Simulation summary

Q: What does a collision-limit estimate on r2SCAN-D4//PBE0-D3(BJ) give for the gas-phase reaction Ru(guan)3 → Ru(guan)2 + guan (guan: N,N'-diisopropyl-2-dimethylamidoguanidinato) (remark: not checked against measurements)?
A: The log10 of an upper bound on the high-pressure rate constant in s⁻¹ at 200 °C is -4.4, the log10 of an upper bound on the high-pressure rate constant in s⁻¹ at 300 °C is 0.3 and the log10 of an upper bound on the high-pressure rate constant in s⁻¹ at 400 °C is 3.6.

Task: estimate the HSE06 ΔSCF on r2SCAN+rVV10 geometries result for an N atom (bonded to 2 H and N, and to Hf of the surface; donating an H bond to O) of intact adsorbed N2H4 on bare monoclinic-phase HfO2 (-111) substrate (surface coverage 0.76 nm⁻²) (remark: not checked against measurements).
Answer: N 1s core-level shift (CLS) from the line of N with bonds to 2 H and to N in gas-phase N2H4 0.63 eV

Task: estimate the HSE06 on r2SCAN+rVV10 geometries result for a free-standing (01-11) film of 2 cation layers cut from hexagonal (P-3m1) La2O3 (indexed with a = 3.9 Å, b = 3.9 Å, c = 6.1 Å, no adsorbates) (remark: not checked against measurements; the k-mesh can miss a band edge).
Answer: ionization energy averaged over both surfaces 5.59 eV, Eea averaged over the two sides 1.22 eV and calculated energy band gap (counting any surface states) 4.4 eV

Task: estimate the r2SCAN+rVV10 result for the reaction O-H* + O-SiH(NMe2)2* → (O)2SiH(NMe2)* + HNMe2 (later ligand exchange; following O-H* + SiH(NMe2)3 → O-SiH(NMe2)2* + HNMe2; the grafted Si is bonded to one O of the surface) on amorphous InGaZnO4 surface with an OH density of 6.9 nm⁻² (1.16 nm² surface cell) (remark: this method missed its lab check on barriers; may be largely strain; one patch of a glass that a learned potential made).
Answer: E_act 1.29 eV, reverse barrier height with respect to the products in their adsorbed state 0.71 eV and Ea,overall incl. desorption (largest energy increase from any state to a later one) 1.29 eV

Q: What does transition-state theory on r2SCAN+rVV10 give for the reaction [C7H5O]* + HfCl4 → Cl* + [C7H5O]HfCl3* at a full inhibitor layer of benzaldehyde (bound by benzaldehyde → C7H5O* + ½ H2; 2.5 per nm²) on bare Ru(0001) (1.57 nm² cell, gas at 10 Pa) (remark: not checked against measurements; an unconfirmed saddle; the product can fall back, so it assumes a further step that takes 1 s; with estimated vibrations)?
A: The log₁₀ of the net reaction rate per surface site (s⁻¹) at 150 °C, side reactions ignored is -0.1, the log₁₀ of the net reaction rate per surface site (s⁻¹) at 250 °C, side reactions ignored is -0.6 and the log₁₀ of the net reaction rate per surface site (s⁻¹) at 350 °C, side reactions ignored is -2.6.

Task: estimate the r2SCAN+rVV10 result for a single Ru atom adsorbed on a pseudomorphic Mo bilayer on Ta(110) (remark: the added element's arrangement is assumed).
Answer: closest Mo separation at the energetically most favourable adsorption site 2.39 Å, adatom height at the lowest-energy site, relative to the outermost atom of the clean surface 1.66 Å, Bader charge at the lowest-energy site -0.68 e and size of the adatom's Hirshfeld spin moment at its lowest-energy binding site 0.00 μB

Task: estimate the r²SCAN result for an O atom (bonded to 2 In, 1 Ga and 1 Zn; 3.52 Å from the defect) at interstitial H (charge -1; as a hydroxyl; nearest metals Ga at 2.2 Å, Zn at 2.2 Å, Ga at 2.5 Å, Zn at 2.6 Å and In at 3.1 Å) in amorphous In-Ga-Zn-O (In:Ga:Zn = 4:2:3) (remark: such values missed their lab check; a learned potential made the glass; metals trap two of the electrons, and in HSE06 such forms are almost never as stable as charge +1; includes a lasting rearrangement of the glass).
Answer: ¹⁷O C_Q 2.59 MHz and quadrupolar asymmetry parameter ηQ 0.69

Q: What does r2SCAN molecular dynamics give for the recoil ejection of O from the surface of amorphous SiO2 with 4.1 Si-CH3 per nm² (outward normal impulse on the oxygen atom, bound to the surface via 2 silicon neighbors and recessed 1.86 Å from the highest atom, recoil energy 10.5 eV, one trajectory in a 1.45 nm² cell at 0 K) (remark: a learned potential made the glass)?
A: The upward displacement of the O atom at 4.95 fs is 0.54 Å, the upward displacement of the O atom at 11.02 fs is 1.06 Å, the upward displacement of the O atom at 19.48 fs is 1.55 Å, the upward displacement of the O atom at 31.48 fs is 2.03 Å, the upward displacement of the O atom at 47.98 fs is 2.54 Å and the upward displacement of the O atom at 65.98 fs is 3.01 Å.

Q: What does rev-vdW-DF2//r2SCAN+rVV10 give for the removal of one surface atom as InBr3(g) on otherwise bare In2O3(111) slab in the bixbyite structure carrying 3.4 adsorbed HBr per nm² (1.78 nm² surface cell) (remark: not checked against measurements; an upper bound)?
A: The ΔE_rem (minimum over sites found, any ligands supplied by the surface) is 4.71 eV.

Q: What does HISS give for a near-interface Si dangling bond backed by three O, SiO2 on Si0.5Ge0.5(001) strained to Si (3.2 Å from interface 2 on the amorphous SiO2 side) (remark: one site in one model; shallow levels aren't counted)?
A: The stable charge from the valence band maximum to the conduction band minimum of Si0.5Ge0.5 is 0.00 e.

Q: What does ωB97M-V//ωB97X-D3(BJ) give for the gas-phase dissociative ionization e⁻ + Mo(EtCp)(CO)2 → Mo(CO)2 + EtCp⁺ + 2 e⁻ (remark: not checked against measurements; a ground state's spin is unsure)?
A: The 0 K thermochemical threshold energy is 12.41 eV.

Q: What does PBEsol on HSE06 geometries give for Ga on Si's site next to Zn on Si's site in diamond cubic Si (Fd-3m) (charge 0, spin 1/2, about Cs symmetry, nucleus: Si with 4 Si at 2.35 to 2.36 Å, 2.35 Å from the atom with the most spin, mean of 2 alike) (remark: probably depends on the cell's size)?
A: The N↑ − N↓ in the atom's Voronoi cell is 0.023 electrons.

Task: estimate the HSE06 on r2SCAN geometries result for an O atom (bonded to 1 In, 2 Ga and 1 Zn at 1.93 to 2.43 Å) in amorphous In-Ga-Zn-O (In:Ga:Zn = 2:2:1) (defect-free, melt-quenched sample 5) (remark: such values missed their lab check; a learned potential made the glass).
Answer: ¹⁷O C_Q 3.01 MHz

Q: What does RPBE//r2SCAN+rVV10 give for the reaction La* + F* + CH3OH(g) → La(OCH3)* + HF(g) at a top La atom (originally bonded to 9 F) on LaF3(0001) (1.33 nm² surface cell) (remark: not checked against measurements)?
A: The reaction energy of the ligand's uptake is 0.79 eV.

Task: estimate the PBE0-D3(BJ) result for gaseous Ge(OH)4.
Answer: Ge-L bond length (L bound through O) 1.750 Å, partial charge on the central Ge from IAO population analysis 1.70 e and Bader partial charge on the Ge centre 2.50 e

Q: What does r²SCAN give for a Ga atom (with a share of the trapped electrons; neighbours O at 1.89 and 1.90 Å; H at 1.58 Å; nearest metal Ga at 2.40 Å; 1.3 Å from the defect) at an O vacancy holding one H (charge -1; as H on metal; the missing O was bonded to 2 Ga and 1 Zn; nearest metals Ga at 1.3 Å, Ga at 2.0 Å, Zn at 2.1 Å, Ga at 3.1 Å and Ga at 3.3 Å) in amorphous gallium zinc oxide with an atomic Ga:Zn ratio of 2:1 (remark: not checked against measurements; a learned potential made the glass; metals trap two of the electrons, and in HSE06 such forms are almost never as stable as charge +1; without the cell's charged background, about 0.2 eV higher per unit of positive charge; with the core hole its sign may differ)?
A: The Ga 1s binding energy shift in the initial-state approximation, relative to the Ga mean in the pristine film is 0.25 eV and the initial-state contribution to the Ga 1s binding energy shift, referenced to the same atom with no defect present is 0.05 eV.

Task: estimate the RPBE//r2SCAN+rVV10 result for the reaction Al(HCOO)3* + 3 H* (on O) → Al vacancy holding 3 H + Al(HCOO)3(g) at a top Al atom (originally bonded to 3 O) on clean a-Al2O3 (1.11 nm² surface cell) (remark: not checked against measurements; one patch of a glass that a learned potential made).
Answer: E_des of the etch product 2.10 eV

Q: What does r2SCAN+rVV10 give for H adatom on free-standing monolayer GaSe (remark: the same atoms are lower as another defect; not checked against measurements)?
A: The binding energy of the free neutral atom to the sheet (positive if bound) is 0.38 eV.

Task: estimate the r2SCAN+rVV10 result for an unsupported w-AlN(0001) film (P6_3mc, 2 cation layers) (2×2 lateral supercell (A = 33 Å²), F⁻ anions added on the positive polar face and H⁺ cations on the negative one, 3 per face) (remark: not checked against measurements).
Answer: tensile surface stress along the 6.20 Å in-plane lattice vector (compression negative) 1.50 N/m, surface stress perpendicular to the 6.20 Å cell edge (tensile positive) -0.26 N/m and magnitude of the surface stress fxy (x along the 6.20 Å cell edge) 0.03 N/m

Task: estimate the r2SCAN+rVV10//rev-vdW-DF2 result for the HI adsorbate on the Al/Ir-terminated IrAl(110) facet (remark: the same calculation in rev-vdW-DF2 missed its lab check).
Answer: adsorption energy E_ads (negative = bound) -0.76 eV

Task: estimate the rev-vdW-DF2 result for Ru(acac)3 adsorbed on Mo(110), with half a layer of O in threefold hollows (2×1) (molecularly adsorbed at 0.55 per nm²) (remark: not checked against measurements; partly dissociated, with a bond stretched by over 18%).
Answer: adsorption energy (negative if bound) -1.63 eV

Q: What does rev-vdW-DF2 on r2SCAN+rVV10 geometries give for the reaction Si-O + HF → Si-F + H-O of one molecule with one Si-O bond in organosilicate glass (SiCOH) with CH3/Si = 1/3 (Si30C10O55H30 model) (attack on Si bonded to 4 O, cleaving one typical 1.6 Å bond to O that bridges 2 Si at 164°) (remark: barely checked against measurements; the glass is a bond-switching model; probably about 0.2 eV too low, to judge by coupled cluster on molecules; the highest of 2 saddles; a higher saddle may lie on the way)?
A: The energy of the activated complex relative to the free gas and the bare glass is 0.96 eV and the ΔE‡ relative to the molecule's lowest minimum beside the bond is 1.35 eV.

Task: estimate the HSE06 result for an Au dopant on a Mg site in B1 MgO.
Answer: full width at half maximum of the emission band at 300 K for hole capture at charge -1 0.74 eV

Q: What does HSE06 give for an interstitial of Se within the atomic layer of unsupported monolayer 2H-WSSe (Janus) (remark: the same atoms are lower as another defect; not checked against measurements)?
A: The binding energy of the free neutral atom to the sheet (positive if bound) is -4.69 eV.